* ordered La2S0.5Se2.5 (Immm), (100) surface, 8.6 Å thick: PBEsol calculated smallest direct gap 1.551 eV
* silver (Ag), (311) surface, 9.8 Å thick: HSE06 calculated band gap 0.0 eV; vs measured: bulk Ag (Fm-3m): band gap = 0 eV (a metal, no gap)
* antiperovskite Sr3SnO: PBE0 calculated band gap 0.8 eV
* UOs2Si2 (C2/m), neutral Os vacancy, 30-atom cell: r2SCAN density of states within about 0.4 eV of the Fermi level 0.643 states/eV per atom, net spin moment of the cell 0.001 μB, largest spin moment on one atom 2.090 μB
* V2W2CN3 (Fmm2), neutral N vacancy (Vac_N) (next to 4 V and 2 W), pure-element reservoirs, 24-atom supercell: PET-OMat-S (machine-learned potential) defect formation energy 2.9 eV
* ScPdAg (I4mm): HSEsol density of states within about 0.4 eV of the Fermi level 0.442 states/eV per atom
* W3VS6Se2 (Imm2), P substituting for S (next to 3 W), 1 in 12: MACE-MPA-0 (machine-learned potential) (remark: doubtful: it includes the strain energy of another functional's geometry) substitution energy 1.3 eV
* CaScCuS3 (Cmcm), Y substituting for Sc (Y_Sc), 1 of 6 replaced: r2SCAN+rVV10 substitution energy -0.4 eV
* SnPtS2Te2 (Pm), neutral S self-interstitial (S_i), pure-element reservoirs, 24-atom supercell: r2SCAN+D3(BJ) defect formation energy 0.9 eV
* ZrRhAs (P-62m): PBEsol elastic constant C33 277.9 GPa, elastic constant C44 97.77 GPa, Poisson's ratio (Hill average) 0.316, longitudinal speed of sound in a polycrystal 5.699 km/s, transverse speed of sound in a polycrystal 2.955 km/s, elastic Debye temperature 389.1 K
* V2CS2 (P-3m1), isolated sheet, layer count 3: rMS-RPBEl density of states within about 0.2 eV of the Fermi level 0.324 states/eV per atom
* Cr2As (P4/nmm): TASK density of states within about 0.2 eV of the Fermi level 1.044 states/eV per atom, spin polarisation near the Fermi level 57.95 %, largest spin moment on one atom 3.366 μB; vs measured: ordered moment = 1.34 μB (Cu2Sb type, for Cr, site M(II))